{"compound": "chalcopyrite As2GeMg (110) surface", "system": "sites: 1", "method": "the study of adsorption in the RPA (on RPBE's orbitals and r2SCAN+rVV10's structures)", "ΔE_H* (RPA) [eV]": 0.19}
{"compound": "AsBiCa2O6 (010) surface", "space_group": "Cmc2_1", "system": "sites: 1", "method": "the study of adsorption in the RPA (on RPBE's orbitals and r2SCAN's structures)", "ΔE_H* (RPA) [eV]": 1.23}
{"compound": "BCMo2 (010) surface", "space_group": "Cmcm", "system": "sites: 1", "method": "RPA, on RPBE's structures", "ΔE_H* (RPA) [eV]": -0.29, "ΔE_ads of OH at the RPA level [eV]": -0.27, "RPA relative adsorption energy Ead(H) − Ead(OH) [eV]": -0.01}
{"compound": "AlGe2Rh2 (0001) surface", "space_group": "P-3m1", "system": "sites: 1", "method": "RPA, on RPBE's structures", "ΔE_H* (RPA) [eV]": 0.14}
{"compound": "BPdRh (10-1) surface", "space_group": "P2_1/m", "system": "sites: 1", "method": "RPA, on RPBE's structures", "ΔE_H* (RPA) [eV]": -0.62}
{"compound": "Ag4Mg8Sr (110) surface", "space_group": "I4/mmm", "system": "sites: 1", "method": "RPA, on RPBE's structures", "ΔE_H* (RPA) [eV]": -0.29}
{"compound": "BCoSr (001) surface", "space_group": "P4/nmm", "system": "sites: 1", "method": "RPA, on RPBE's structures", "ΔE_H* (RPA) [eV]": -0.83}
{"compound": "Cu2NiZn (111) surface", "space_group": "P4/mmm", "system": "sites: 1", "method": "RPA, on RPBE's structures", "remark": "relaxed again to a volume 8% larger than its try's", "ΔE_H* (RPA) [eV]": -0.59}
{"compound": "rock-salt CTa (100) surface", "system": "sites: 1", "method": "RPA, on RPBE's structures", "ΔE_H* (RPA) [eV]": 0.08}
{"compound": "delta-NiIn", "space_group": "Pm-3m", "system": "(110) surface", "method": "RPA, on RPBE's structures", "ΔE_H* (RPA) [eV]": -0.20, "ΔE_ads of CO at the RPA level [eV]": -0.83, "RPA relative adsorption energy Ead(H) − Ead(CO) [eV]": 0.64}
{"compound": "Hf4InN3 (0001) surface", "space_group": "P6_3/mmc", "system": "sites: 1", "method": "RPA, on RPBE's structures", "ΔE_H* (RPA) [eV]": -1.24, "ΔE_N* (RPA) [eV]": -2.59, "E_ads(H) − E_ads(N) (RPA) [eV]": 1.35}
{"compound": "Cr2GaMn3 (11-20) surface", "space_group": "P-3m1", "system": "sites: 1", "method": "RPA, on RPBE's structures", "ΔE_H* (RPA) [eV]": -0.54, "ΔE_ads of CO at the RPA level [eV]": -0.66, "RPA relative adsorption energy Ead(H) − Ead(CO) [eV]": 0.12}
{"compound": "AsSiTe2Ti2 (001) surface", "space_group": "P-4m2", "system": "sites: 1", "method": "RPA, on RPBE's structures", "ΔE_H* (RPA) [eV]": 0.63}
{"compound": "CaIrP", "space_group": "I41md", "system": "(112) surface", "method": "RPA, on RPBE's structures", "ΔE_H* (RPA) [eV]": -0.66}
{"compound": "GaMn3V2 (010) surface", "space_group": "Cmmm", "system": "sites: 1", "method": "RPA, on RPBE's structures", "remark": "relaxed again to a volume 8% smaller than its try's", "ΔE_H* (RPA) [eV]": -0.78, "ΔE_N* (RPA) [eV]": -1.67, "E_ads(H) − E_ads(N) (RPA) [eV]": 0.89}
{"compound": "NdBi", "space_group": "Fm-3m", "system": "(100) surface, sites: 1", "method": "RPA, on RPBE's structures", "ΔE_H* (RPA) [eV]": 0.74}